Computed values

TPSSh predicts that Ge4Sn2STe5 (P3m1) has a calculated Eg of 0.60 eV.
HSE06+D3 predicts that Bi2Sb4SeTe8 (Cm) (biaxial ε∥ = +2.4%, (001) plane) has a calculated Eg of 0.48 eV.
GGA-PBEsol predicts that Pb2MgCaP4 (Aem2) has a formation enthalpy of -0.10 eV/atom.
r²SCAN predicts that Cu3Pt (Pmm2) (-1% [010] uniaxial strain) has an electronic DOS in a window of about ±0.2 eV centered on the Fermi energy of 0.315 states/eV per atom, an avg. Fermi velocity vF of 6.634 10⁵ m/s, a ΔE vs. the undeformed cell of 1.044 meV atom⁻¹ and a uniaxial stress (+ tensile, − compressive) of -2.399 GPa.
rMS-RPBEl predicts that MnCoGa (I4mm) has a net magnetic moment μ of 1.67 μ_B/atom.
BLYP gives In2Sc3N5 (Immm) an electron band mass of 0.32 m_e.
GGA-PBEsol predicts that Mn2FePtNi2 (P4mm) has a net magnetic moment μ of 1.94 μ_B/atom.
HSE gives yttrium bismuthide (Pm-3m) (remark: doubtful: it includes the strain energy of another functional's geometry) a formation enthalpy of -0.77 eV/atom. In the lab, YBi (NaCl type, Fm-3m) shows a formation enthalpy of -44 kcal/mol.